Task: estimate the optB88-vdW//rev-vdW-DF2 result for the reaction Mo(CH2CHCHCH2)2* → Mo(CH2CHCHCH2)(CH2CHCCH2)* + H* on Mo(110) (remark: the same calculation in rev-vdW-DF2 missed its lab check; the barrier may be far too high, as the path may not begin at the reactant's lowest pose).
Answer: activation energy (E_a) relative to the adsorbed reactant state 1.06 eV